Relaxed structures from a DFT study of interstitial H at the threading mixed (a+c) dislocation in AlN (P63mc)

They can include metastable forms and reference structures, such as a clean host or a free molecule. Learned potentials proposed many of the starting structures, and made any amorphous part.

The defect in the dipole's cell (Al336HN336, charge -1), relaxed in r2SCAN:
673
Lattice="18.421 -18.8895 1.8583 18.7425 18.8895 -2.6399 0 0 9.9566" pbc="T T T"
N 22.89 11.658 -1.55
N 16.709 11.736 -1.477
Al 27.486 7.255 -1.404
N 19.828 11.698 -1.431
N 15.305 14.481 -1.376
Al 25.936 9.86 -1.272
N 18.46 14.417 -1.253
N 21.549 14.377 -1.284
Al 24.439 7.208 -1.083
Al 13.499 9.942 -1.146
Al 26.069 4.572 -1.047
Al 15.113 7.204 -0.996
Al 22.875 9.873 -1.003
Al 24.456 12.523 -1.023
N 17.302 17.145 -0.962
N 20.383 17.096 -0.976
Al 18.262 7.215 -0.884
Al 21.371 7.203 -0.912
Al 16.656 9.919 -0.943
Al 19.786 9.896 -0.895
Al 15.139 12.648 -0.939
Al 27.878 2.004 -0.777
Al 16.838 4.517 -0.794
Al 19.961 4.52 -0.767
Al 23.039 4.52 -0.843
Al 18.295 12.601 -0.8
Al 21.401 12.571 -0.827
Al 24.831 1.849 -0.667
Al 34.472 1.006 -0.641
Al 18.683 1.821 -0.574
Al 21.766 1.82 -0.598
Al 16.941 15.332 -0.608
Al 20.056 15.284 -0.581
Al 29.59 -0.513 -0.543
Al 31.28 1.468 -0.459
Al 23.598 -0.88 -0.378
Al 26.673 -0.81 -0.396
N 31.937 4.807 -0.333
Al 18.891 18.011 -0.278
Al 25.466 -3.567 -0.1
Al 9.439 0.45 -0.066
Al 33.38 3.724 -0.094
N 30.384 -4.307 -0.017
N 7.096 4.413 -0.009
Al 28.654 -3.461 0.123
Al 6.548 0.776 0.058
Al 3.49 0.867 0.063
Al 27.193 -6.249 0.197
Al 13.182 -3.678 0.237
N 28.952 4.731 0.324
N 8.837 7.098 0.311
Al 5.428 3.536 0.392
Al 30.534 3.775 0.515
N 10.376 4.268 0.487
N 27.435 7.28 0.477
N 10.409 9.913 0.467
Al 30.356 -6.134 0.553
N 8.713 -4.663 0.631
Al 8.62 3.432 0.608
N 25.892 9.894 0.613
Al 11.768 -6.366 0.707
Al 7.196 6.206 0.708
N 11.967 7.114 0.66
N 7.169 -7.271 0.788
N 26.053 4.564 0.831
N 24.414 7.216 0.803
N 13.522 9.941 0.771
N 32.649 -1.637 0.903
Al 29.024 6.434 0.905
N 15.128 7.191 0.917
N 22.849 9.891 0.889
N 24.406 12.565 0.865
Al 10.254 -9.01 0.972
Al 10.268 -3.876 0.995
N 13.68 4.411 0.97
N 23.047 4.509 1.05
N 18.271 7.208 1.02
N 21.367 7.202 0.984
Al 27.469 9.025 1.044
N 16.665 9.922 0.965
N 19.779 9.905 1.005
N 15.157 12.662 0.972
Al 32.235 -3.432 1.082
N 27.953 1.973 1.103
N 16.857 4.496 1.114
N 19.976 4.507 1.133
Al 10.364 6.124 1.05
N 18.284 12.618 1.103
N 21.369 12.597 1.07
Al 8.74 -6.412 1.2
N 5.814 -4.574 1.164
N 24.868 1.825 1.226
Al 11.939 8.973 1.203
N 29.571 -0.589 1.311
N 34.565 1.02 1.256
N 12.502 1.612 1.335
N 15.609 1.764 1.32
N 18.704 1.802 1.329
N 21.791 1.802 1.302
Al 25.988 6.349 1.302
N 20.01 15.318 1.321
N 16.905 15.351 1.299
N 31.6 1.159 1.432
Al 27.653 3.768 1.374
Al 13.558 6.259 1.423
Al 24.409 8.987 1.369
Al 13.517 11.784 1.364
N 7.791 -1.969 1.5
N 20.531 -0.907 1.538
N 23.61 -0.902 1.521
N 26.669 -0.842 1.492
Al 12.162 3.44 1.547
Al 22.933 6.306 1.543
Al 15.077 9.023 1.463
Al 22.906 11.654 1.539
N 4.72 -1.837 1.605
N 11.324 -1.327 1.638
N 14.358 -0.992 1.64
N 17.446 -0.916 1.575
Al 34.244 -0.798 1.595
Al 24.626 3.632 1.638
Al 16.717 6.316 1.601
Al 19.843 6.312 1.636
Al 18.222 9.013 1.583
Al 21.332 8.99 1.553
Al 16.69 11.725 1.594
Al 19.824 11.688 1.648
N 18.851 18.05 1.621
N 22.322 -14.389 1.715
N 19.206 -14.337 1.728
Al 7.375 -3.749 1.727
N 22.351 -3.62 1.743
Al 15.325 3.584 1.723
Al 15.256 14.451 1.687
N 19.252 -3.612 1.762
N 25.484 -3.595 1.809
Al 31.299 -0.597 1.795
N 9.413 0.482 1.797
Al 26.506 1 1.85
Al 18.455 3.615 1.78
Al 21.556 3.611 1.754
N 33.385 3.754 1.776
Al 18.432 14.393 1.82
Al 21.533 14.356 1.798
Al 18.832 -17.976 1.946
N 16.154 -14.262 1.883
N 20.932 -11.686 1.876
N 24.08 -11.738 1.937
N 22.552 -9.02 1.942
N 20.945 -6.316 1.884
N 24.07 -6.323 1.925
N 16.181 -3.629 1.869
N 6.559 0.816 1.947
Al 23.382 0.917 1.939
Al 29.747 1.638 1.895
N 17.837 -11.638 1.971
N 19.434 -8.988 1.963
N 17.851 -6.3 1.966
Al 4.382 -3.645 1.978
N 28.671 -3.493 2.021
Al 14.13 0.836 2.016
N 3.516 0.895 1.962
Al 17.202 0.9 1.997
Al 20.288 0.907 1.98
N 16.353 -8.961 2.13
N 25.697 -9.031 2.066
N 27.219 -6.269 2.106
N 13.157 -3.752 2.104
Al 33.113 1.953 2.053
Al 17.275 17.12 2.099
Al 20.353 17.072 2.097
Al 20.726 -15.297 2.215
N 14.78 -11.563 2.231
N 14.784 -6.33 2.186
Al 19.027 -1.8 2.215
Al 22.113 -1.799 2.19
Al 25.208 -1.758 2.198
Al 28.302 -1.623 2.169
Al 11.172 0.523 2.183
Al 17.653 -15.256 2.296
Al 15.954 -1.82 2.289
Al 9.488 -1.495 2.339
Al 6.337 -1.02 2.281
Al 3.232 -0.925 2.334
N 5.453 3.572 2.3
Al 22.472 -12.618 2.429
N 13.271 -8.95 2.445
Al 20.824 -4.505 2.385
Al 23.945 -4.496 2.409
Al 12.904 -1.963 2.399
N 30.37 3.635 2.394
Al 19.369 -12.581 2.452
Al 20.984 -9.902 2.517
Al 19.41 -7.197 2.53
Al 22.512 -7.211 2.503
N 30.407 -6.145 2.474
Al 17.749 -4.501 2.459
N 8.634 3.435 2.498
Al 16.306 -12.529 2.63
Al 17.901 -9.875 2.619
Al 24.107 -9.931 2.564
Al 25.652 -7.196 2.61
N 11.716 -6.329 2.587
Al 27.123 -4.413 2.557
N 7.224 6.224 2.617
N 11.722 -11.555 2.66
Al 16.351 -7.192 2.695
Al 14.724 -4.544 2.657
Al 8.19 1.591 2.654
Al 5.108 1.741 2.659
Al 2.03 1.8 2.66
Al 31.906 4.551 2.741
Al 27.248 -9.947 2.759
N 10.143 -3.651 2.767
N 28.967 6.345 2.787
Al 14.846 -9.832 2.876
N 10.2 -8.974 2.854
Al 28.801 -7.12 2.87
N 27.426 8.982 2.927
Al 13.297 -12.433 3.04
Al 13.299 -7.193 3.01
N 32.169 -3.46 2.966
N 10.419 6.124 2.973
N 8.684 -6.352 3.08
Al 11.704 -4.544 3.103
Al 30.422 -4.298 3.062
Al 7.098 4.374 3.053
N 11.974 8.959 3.12
N 25.929 6.315 3.189
Al 11.787 -9.828 3.261
N 27.532 3.68 3.254
N 13.586 6.243 3.334
N 24.371 8.97 3.258
N 13.544 11.792 3.281
Al 10.261 -7.235 3.45
N 12.144 3.45 3.439
N 22.89 6.284 3.438
Al 8.808 7.088 3.371
N 15.095 9.02 3.374
N 21.312 8.985 3.449
N 22.889 11.659 3.429
N 34.22 -0.769 3.495
N 24.554 3.593 3.531
Al 29.131 4.576 3.457
N 16.712 6.302 3.506
N 19.817 6.296 3.536
N 18.219 9.014 3.486
Al 10.381 9.913 3.529
N 16.703 11.746 3.504
N 19.826 11.701 3.548
N 7.277 -3.662 3.594
N 15.302 3.563 3.629
Al 10.421 4.297 3.573
Al 27.495 7.226 3.566
N 15.292 14.515 3.607
Al 8.831 -4.619 3.749
N 31.275 -0.606 3.675
N 18.42 3.59 3.683
N 21.504 3.581 3.653
Al 11.95 7.127 3.721
Al 25.939 9.853 3.707
N 18.457 14.424 3.726
N 21.548 14.379 3.694
N 18.873 -17.95 3.847
N 23.321 0.877 3.84
N 26.413 0.939 3.753
N 29.529 1.304 3.77
Al 13.499 9.947 3.832
Al 7.215 -7.251 3.888
N 4.317 -3.599 3.871
N 14.103 0.801 3.911
N 17.164 0.866 3.896
N 20.24 0.873 3.88
N 33.049 2.034 3.934
Al 26.076 4.578 3.925
Al 24.44 7.208 3.895
Al 32.647 -1.668 3.994
Al 13.657 4.454 4.031
Al 15.113 7.206 3.982
Al 16.653 9.925 4.036
Al 22.875 9.873 3.975
Al 24.457 12.521 3.956
Al 15.133 12.665 4.04
N 20.381 17.1 4.001
N 17.298 17.165 4.008
N 20.749 -15.269 4.119
N 18.982 -1.835 4.115
N 22.068 -1.835 4.092
N 25.16 -1.806 4.102
N 28.229 -1.705 4.071
N 11.154 0.554 4.059
Al 23.042 4.52 4.134
Al 18.261 7.217 4.094
Al 21.37 7.203 4.066
Al 19.785 9.898 4.084
N 17.671 -15.227 4.193
N 15.911 -1.86 4.185
N 9.428 -1.383 4.242
N 6.28 -0.965 4.184
N 3.18 -0.88 4.235
Al 31.392 1.225 4.211
Al 27.884 2.009 4.155
Al 16.838 4.517 4.184
Al 19.962 4.52 4.211
Al 18.294 12.605 4.18
Al 21.4 12.572 4.152
N 19.371 -12.559 4.349
N 22.486 -12.594 4.332
Al 5.826 -4.596 4.262
N 20.791 -4.529 4.285
N 23.923 -4.523 4.316
N 12.883 -2.02 4.279
Al 24.85 1.846 4.293
N 20.979 -9.894 4.417
N 19.384 -7.206 4.426
N 22.502 -7.219 4.407
N 17.704 -4.531 4.354
Al 29.573 -0.528 4.398
Al 34.489 0.974 4.353
Al 12.503 1.677 4.406
Al 15.593 1.794 4.394
Al 18.685 1.821 4.404
Al 21.772 1.82 4.378
Al 16.944 15.344 4.372
Al 20.057 15.286 4.398
N 16.294 -12.513 4.519
N 17.879 -9.87 4.512
N 24.117 -9.926 4.471
N 25.659 -7.212 4.523
N 14.661 -4.582 4.542
N 27.111 -4.455 4.472
N 8.139 1.654 4.545
Al 17.388 -17.043 4.574
N 16.304 -7.212 4.585
Al 7.737 -2.042 4.6
Al 20.512 -0.889 4.616
Al 23.593 -0.879 4.601
Al 26.661 -0.804 4.582
N 1.983 1.843 4.561
N 5.067 1.788 4.559
N 31.835 4.627 4.638
N 27.275 -9.958 4.676
Al 4.687 -1.868 4.682
Al 11.292 -1.211 4.734
Al 14.344 -0.951 4.717
Al 17.43 -0.893 4.652
Al 18.893 18.012 4.706
Al 19.24 -14.372 4.81
Al 22.342 -14.417 4.789
N 14.799 -9.861 4.765
N 28.831 -7.142 4.788
Al 19.239 -3.596 4.84
Al 22.334 -3.6 4.816
N 13.239 -12.515 4.917
N 13.241 -7.229 4.895
Al 25.461 -3.566 4.876
Al 9.438 0.451 4.913
Al 33.403 3.703 4.857
Al 16.197 -14.316 4.968
Al 20.944 -11.699 4.954
Al 24.074 -11.748 5.006
Al 19.441 -8.99 5.044
Al 22.545 -9.017 5.016
Al 20.937 -6.304 4.961
Al 24.053 -6.306 4.998
N 11.62 -4.628 4.971
N 30.375 -4.293 4.953
Al 16.179 -3.606 4.955
Al 6.547 0.776 5.036
Al 3.489 0.866 5.043
N 7.095 4.413 4.969
Al 17.862 -11.662 5.055
N 11.739 -9.872 5.143
Al 25.677 -9.027 5.133
Al 17.853 -6.294 5.05
Al 28.644 -3.46 5.087
Al 16.369 -8.979 5.22
Al 27.192 -6.246 5.173
Al 13.181 -3.681 5.217
Al 14.813 -11.642 5.335
N 10.204 -7.274 5.33
Al 14.802 -6.319 5.282
N 29.062 4.555 5.343
N 8.837 7.098 5.289
Al 5.427 3.537 5.37
N 27.455 7.227 5.442
N 10.409 9.913 5.445
Al 13.31 -8.984 5.541
Al 30.355 -6.122 5.528
N 10.376 4.268 5.466
N 8.713 -4.666 5.61
Al 8.619 3.432 5.586
N 11.967 7.114 5.639
N 25.904 9.875 5.59
Al 11.767 -6.371 5.687
Al 30.615 3.616 5.715
Al 7.195 6.207 5.686
N 13.522 9.943 5.749
Al 11.787 -11.628 5.761
N 7.169 -7.275 5.768
N 26.063 4.553 5.807
Al 29.041 6.348 5.842
N 24.422 7.208 5.784
N 24.411 12.558 5.843
N 32.653 -1.566 5.906
N 13.68 4.411 5.948
N 15.128 7.192 5.895
N 16.664 9.925 5.943
N 22.853 9.887 5.867
N 15.154 12.673 5.948
Al 10.257 -9.021 5.955
Al 10.268 -3.88 5.977
N 27.886 1.919 6.04
N 23.048 4.508 6.027
Al 10.364 6.124 6.028
N 18.271 7.209 5.998
N 21.368 7.201 5.962
Al 27.48 8.989 6.012
N 19.78 9.905 5.983
N 21.371 12.596 6.048
N 5.813 -4.575 6.143
Al 32.23 -3.394 6.09
N 31.274 1.604 6.125
N 16.857 4.496 6.092
N 19.976 4.507 6.111
N 18.284 12.621 6.082
Al 8.741 -6.416 6.179
N 24.858 1.819 6.195
Al 11.94 8.973 6.181
N 29.589 -0.636 6.262
N 34.461 1.045 6.261
N 12.502 1.611 6.314
N 15.608 1.763 6.298
N 18.703 1.802 6.307
N 21.788 1.803 6.278
Al 27.633 3.711 6.344
Al 25.996 6.337 6.285
Al 24.413 8.981 6.347
Al 13.518 11.785 6.341
N 20.012 15.318 6.299
N 16.906 15.362 6.275
Al 13.558 6.259 6.402
Al 15.077 9.024 6.441
N 17.329 -17 6.478
N 7.79 -1.969 6.479
N 20.531 -0.908 6.517
N 23.613 -0.902 6.502
N 26.68 -0.847 6.486
Al 12.162 3.44 6.525
Al 22.935 6.304 6.521
Al 21.334 8.99 6.531
Al 22.908 11.651 6.516
N 4.719 -1.836 6.583
N 11.323 -1.329 6.617
N 14.357 -0.994 6.619
N 17.445 -0.917 6.553
Al 34.264 -0.79 6.609
Al 24.622 3.628 6.613
Al 16.717 6.316 6.579
Al 19.843 6.312 6.614
Al 18.222 9.014 6.561
Al 16.689 11.729 6.572
Al 19.824 11.689 6.627
N 18.855 18.051 6.603
N 22.322 -14.388 6.693
N 19.206 -14.338 6.707
Al 7.375 -3.75 6.705
N 19.251 -3.614 6.74
N 22.351 -3.62 6.721
Al 15.325 3.584 6.701
Al 21.555 3.612 6.732
N 33.37 3.816 6.744
Al 15.254 14.466 6.669
N 16.179 -3.632 6.848
N 25.483 -3.6 6.785
Al 31.32 -0.52 6.751
N 9.412 0.482 6.775
Al 29.421 1.167 6.794
Al 18.455 3.615 6.758
Al 18.432 14.395 6.799
Al 21.534 14.355 6.777
Al 18.834 -17.981 6.927
N 16.153 -14.269 6.856
N 20.932 -11.686 6.855
N 24.08 -11.738 6.916
N 17.833 -11.643 6.948
N 19.432 -8.99 6.941
N 22.551 -9.02 6.92
N 17.847 -6.306 6.945
N 20.944 -6.317 6.862
N 24.069 -6.324 6.903
N 6.556 0.816 6.926
N 3.506 0.895 6.941
Al 23.371 0.917 6.919
Al 26.446 0.984 6.864
N 25.696 -9.031 7.044
Al 4.383 -3.645 6.957
N 28.666 -3.499 6.987
Al 14.13 0.835 6.994
Al 17.201 0.899 6.975
Al 20.286 0.907 6.958
Al 32.989 2.032 7.038
N 16.343 -8.977 7.109
N 27.219 -6.27 7.083
N 13.155 -3.756 7.083
Al 17.279 17.124 7.095
Al 20.356 17.072 7.079
Al 20.727 -15.297 7.194
N 14.763 -11.613 7.216
N 14.781 -6.337 7.166
Al 19.027 -1.801 7.194
Al 22.113 -1.801 7.17
Al 25.207 -1.768 7.18
Al 28.3 -1.659 7.186
Al 11.172 0.522 7.162
Al 17.656 -15.259 7.269
Al 15.954 -1.822 7.267
Al 9.487 -1.493 7.316
Al 6.337 -1.02 7.259
Al 3.232 -0.926 7.313
N 5.45 3.571 7.278
Al 19.369 -12.581 7.429
Al 22.472 -12.618 7.407
N 13.266 -8.97 7.423
Al 17.747 -4.504 7.437
Al 20.823 -4.506 7.363
Al 23.944 -4.498 7.388
Al 12.903 -1.966 7.378
Al 20.984 -9.903 7.495
Al 24.106 -9.931 7.542
Al 19.409 -7.198 7.508
Al 22.512 -7.211 7.481
N 30.406 -6.143 7.451
Al 27.121 -4.42 7.539
N 8.633 3.434 7.476
N 30.429 3.875 7.532
Al 16.313 -12.539 7.613
N 11.722 -11.6 7.632
Al 17.9 -9.879 7.597
Al 25.651 -7.198 7.589
N 11.715 -6.339 7.566
Al 14.723 -4.549 7.636
Al 8.188 1.591 7.632
Al 5.104 1.741 7.637
Al 2.017 1.801 7.639
N 7.224 6.223 7.595
Al 27.248 -9.947 7.737
Al 16.347 -7.201 7.672
N 10.143 -3.658 7.747
N 28.954 6.404 7.722
Al 14.836 -9.859 7.849
N 10.207 -8.996 7.834
Al 28.802 -7.121 7.848
Al 32.036 4.746 7.791
N 27.422 8.994 7.897
Al 13.279 -12.521 7.968
Al 13.297 -7.208 7.988
Al 30.426 -4.304 8.05
N 32.157 -3.433 7.954
Al 7.097 4.374 8.031
N 10.419 6.123 7.951
N 8.688 -6.362 8.057
Al 11.704 -4.552 8.082
N 11.974 8.957 8.098
Al 11.79 -9.864 8.24
H 30.567 3.069 8.168
N 27.521 3.663 8.211
N 25.937 6.314 8.174
N 24.372 8.969 8.236
N 13.586 6.242 8.312
Al 8.807 7.087 8.35
N 13.546 11.783 8.259
Al 10.263 -7.251 8.427
N 12.144 3.449 8.418
N 22.891 6.283 8.415
N 15.095 9.017 8.352
N 21.313 8.984 8.427
N 34.239 -0.753 8.492
N 24.547 3.591 8.506
Al 29.002 4.709 8.455
N 16.712 6.301 8.484
N 19.818 6.296 8.514
N 18.221 9.01 8.464
Al 10.381 9.91 8.507
N 7.278 -3.666 8.571
N 31.324 -0.439 8.595
N 29.363 1.159 8.613
N 15.302 3.563 8.607
N 21.502 3.581 8.631
Al 10.421 4.297 8.551
Al 8.832 -4.627 8.726
N 18.419 3.59 8.661
Al 11.949 7.126 8.699
N 18.841 -17.946 8.829
N 4.319 -3.602 8.849
N 23.311 0.877 8.82
N 26.381 0.944 8.761
Al 7.22 -7.264 8.863
N 14.103 0.802 8.889
N 17.164 0.866 8.874
N 20.237 0.873 8.858
N 33.014 2.072 8.909
Al 32.626 -1.589 8.982
N 11.153 0.554 9.037
Al 13.657 4.454 9.009
N 20.744 -15.269 9.096
N 18.984 -1.833 9.093
N 22.07 -1.836 9.07
N 25.166 -1.811 9.078
N 28.255 -1.733 9.071
N 17.661 -15.222 9.165
Al 5.828 -4.6 9.239
N 15.912 -1.859 9.163
N 9.43 -1.385 9.22
N 6.282 -0.967 9.162
N 3.183 -0.881 9.214
N 19.372 -12.559 9.326
N 22.485 -12.595 9.31
N 17.706 -4.527 9.331
N 20.793 -4.528 9.264
N 23.925 -4.523 9.295
N 12.884 -2.018 9.257
N 20.98 -9.894 9.395
N 24.117 -9.927 9.449
N 19.386 -7.204 9.404
N 22.503 -7.219 9.385
Al 12.503 1.677 9.384
Al 15.593 1.795 9.372
N 16.301 -12.501 9.501
N 17.883 -9.865 9.489
N 25.659 -7.213 9.501
N 14.663 -4.578 9.519
N 27.116 -4.46 9.454
N 8.139 1.653 9.523
N 1.984 1.844 9.537
N 5.068 1.788 9.536
Al 17.35 -17.032 9.558
N 16.31 -7.202 9.56
Al 7.738 -2.045 9.578
Al 17.431 -0.892 9.63
Al 20.514 -0.889 9.594
N 27.275 -9.96 9.654
N 14.81 -9.83 9.733
Al 4.689 -1.87 9.66
Al 11.293 -1.21 9.712
Al 14.345 -0.95 9.694
Al 19.237 -14.372 9.789
Al 22.339 -14.418 9.767
N 13.252 -12.425 9.842
N 28.832 -7.147 9.766
Al 19.241 -3.593 9.818
Al 22.336 -3.6 9.795
Al 20.945 -11.699 9.933
N 13.243 -7.219 9.871
Al 20.939 -6.303 9.94
N 11.621 -4.624 9.95
Al 16.181 -3.603 9.932
Al 16.209 -14.303 9.956
Al 17.87 -11.655 10.037
Al 24.074 -11.749 9.984
Al 19.445 -8.987 10.022
Al 22.547 -9.017 9.995
Al 17.857 -6.289 10.028
Al 24.054 -6.306 9.976
N 11.742 -9.851 10.12
Al 25.677 -9.028 10.112
Al 16.378 -8.964 10.196
Al 14.83 -11.593 10.302
N 10.204 -7.266 10.306
Al 14.805 -6.313 10.258
Al 13.315 -8.97 10.517
Al 11.785 -11.597 10.738
N 17.331 -16.988 11.447
